* amorphous Si56Ca44 oxynitride with 31% N: r²SCAN+rVV10 (remark: a learned potential made the glass) mass density 2.93 g cm⁻³
* amorphous Sn76Mg19Ga5 oxide: r²SCAN+rVV10 (remark: a learned potential made the glass) mass density 6.05 g cm⁻³
* non-crystalline GeO2-TiO2 (39 mol% TiO2, balance GeO2): r²SCAN+rVV10 (remark: a learned potential made the glass) mass density 3.74 g cm⁻³
* a-Zr63Ti24Al13: r²SCAN (remark: a learned potential made the glass) mass density 5.76 g cm⁻³
* non-crystalline Al2O3-P2O5-GeO2 (molar ratio 70.1:16.8:13.1): r²SCAN+rVV10 (remark: a learned potential made the glass) mass density 3.150 g cm⁻³, tensile modulus 125.652 GPa, average cation CN 4.557, bond length (mean) 1.770 angstrom, ΔE_form -2.940 eV atom⁻¹
* non-crystalline Al2O3-Y2O3-SiO2 (molar ratio 42.6:31.3:26.1): r²SCAN+rVV10 (remark: a learned potential made the glass) mass density 3.781 g cm⁻³, tensile modulus 110.452 GPa, average cation CN 5.050, bond length (mean) 2.012 angstrom, ΔE_form -3.413 eV atom⁻¹
* amorphous HfZrON (24.3 at.% Hf, 13.1 at.% Zr, 38.2 at.% O and 24.4 at.% N): r²SCAN+rVV10 (remark: a learned potential made the glass) mass density 8.37 g cm⁻³
* non-crystalline As45Se35Ge20: r²SCAN+rVV10 (remark: a learned potential made the glass) mass density 4.62 g cm⁻³
* non-crystalline HfO2-Ta2O5-Nb2O5 (molar ratio 83.7:11:5.2): r²SCAN+rVV10 (remark: a learned potential made the glass) mass density 8.710 g cm⁻³, tensile modulus 136.835 GPa, average cation CN 6.361, bond length (mean) 2.073 angstrom, ΔE_form -3.496 eV atom⁻¹
* non-crystalline SnO2-MgO (molar ratio 71:29): r²SCAN+rVV10 (remark: a learned potential made the glass) mass density 5.88 g cm⁻³
* amorphous Hf58Si42 oxynitride with 6% N: r²SCAN+rVV10 (remark: a learned potential made the glass) mass density 6.421 g cm⁻³, tensile modulus 121.454 GPa, average cation CN 5.244, bond length (mean) 1.957 angstrom, ΔE_form -3.237 eV atom⁻¹
* amorphous Si56Sr35P9 oxide: r²SCAN+rVV10 (remark: a learned potential made the glass) mass density 3.228 g cm⁻³, tensile modulus 58.726 GPa, average cation CN 4.977, bond length (mean) 2.074 angstrom, ΔE_form -3.085 eV atom⁻¹
* amorphous Hf50Al26Zr15La9 oxynitride with 31% N: r²SCAN+rVV10 (remark: a learned potential made the glass) mass density 7.45 g cm⁻³
* non-crystalline Se29Te25Ge23Sb23: r²SCAN+rVV10 (remark: a learned potential made the glass) mass density 5.31 g cm⁻³
* amorphous Si72Al28 oxynitride with 37% N: r²SCAN+rVV10 (remark: a learned potential made the glass) mass density 2.74 g cm⁻³
* non-crystalline As36S33Se31: r²SCAN+rVV10 (remark: a learned potential made the glass) mass density 3.725 g cm⁻³, tensile modulus 14.559 GPa, ⟨CN⟩ 2.363, bond length (mean) 2.342 angstrom, ΔE_form -0.040 eV atom⁻¹
* non-crystalline Al0.65Si0.35O0.79N0.59: r²SCAN+rVV10 (remark: a learned potential made the glass) mass density 3.047 g cm⁻³, tensile modulus 181.642 GPa, average cation CN 4.269, bond length (mean) 1.802 angstrom, ΔE_form -2.245 eV atom⁻¹
* non-crystalline Se67S24Ge9: r²SCAN+rVV10 (remark: a learned potential made the glass) mass density 3.71 g cm⁻³
* non-crystalline TiO2-Bi2O3 (molar ratio 67.5:32.5): r²SCAN+rVV10 (remark: a learned potential made the glass) mass density 6.67 g cm⁻³
* non-crystalline Te51Ge37In12: r²SCAN+rVV10 (remark: a learned potential made the glass) mass density 5.610 g cm⁻³, tensile modulus 26.226 GPa, ⟨CN⟩ 3.110, bond length (mean) 2.768 angstrom, ΔE_form -0.027 eV atom⁻¹
* amorphous Al61Ge34B5 oxide: r²SCAN+rVV10 (remark: a learned potential made the glass) mass density 3.676 g cm⁻³, tensile modulus 113.559 GPa, average cation CN 4.509, bond length (mean) 1.791 angstrom, ΔE_form -2.604 eV atom⁻¹
* non-crystalline SiO2-GeO2 (34 mol% GeO2, balance SiO2): r²SCAN+rVV10 (remark: a learned potential made the glass) mass density 2.751 g cm⁻³, tensile modulus 60.867 GPa, average cation CN 4.005, bond length (mean) 1.664 angstrom, ΔE_form -2.535 eV atom⁻¹
* a-W74P18Pt8: r²SCAN (remark: a learned potential made the glass) mass density 16.763 g cm⁻³, ⟨CN⟩ 11.957, bond length (mean) 2.801 angstrom, ΔE_form 0.142 eV atom⁻¹
* non-crystalline Se35Si33Ge32: r²SCAN+rVV10 (remark: a learned potential made the glass) mass density 4.026 g cm⁻³, tensile modulus 51.496 GPa, ⟨CN⟩ 3.300, bond length (mean) 2.397 angstrom, ΔE_form -0.062 eV atom⁻¹
* non-crystalline ZnO-SnO2-Ga2O3-In2O3 (molar ratio 52.6:33.1:11.4:2.9): r²SCAN+rVV10 (remark: a learned potential made the glass) mass density 5.982 g cm⁻³, tensile modulus 105.999 GPa, average cation CN 4.886, bond length (mean) 2.009 angstrom, ΔE_form -1.739 eV atom⁻¹
* non-crystalline Si0.41Ca0.3Al0.29O0.96N0.39: r²SCAN+rVV10 (remark: a learned potential made the glass) mass density 2.878 g cm⁻³, tensile modulus 113.401 GPa, average cation CN 4.653, bond length (mean) 2.006 angstrom, ΔE_form -2.617 eV atom⁻¹
* amorphous Hf59Ti31Si10 oxide: r²SCAN+rVV10 (remark: a learned potential made the glass) mass density 7.07 g cm⁻³
* a-Ni51Cu30P19: r²SCAN (remark: a learned potential made the glass) mass density 8.125 g cm⁻³, ⟨CN⟩ 11.73, bond length (mean) 2.485 angstrom, ΔE_form -0.199 eV atom⁻¹
* amorphous Al40Si30Y30 oxide: r²SCAN+rVV10 (remark: a learned potential made the glass) mass density 3.64 g cm⁻³
* non-crystalline TiO2-Bi2O3 (molar ratio 81.7:18.3): r²SCAN+rVV10 (remark: a learned potential made the glass) mass density 5.75 g cm⁻³
* non-crystalline Li2O-doped Al2O3 (20 mol% Li2O): r²SCAN+rVV10 (remark: a learned potential made the glass) mass density 2.90 g cm⁻³
* amorphous Ge32Se63S5: r²SCAN+rVV10 (remark: a learned potential made the glass) mass density 4.04 g cm⁻³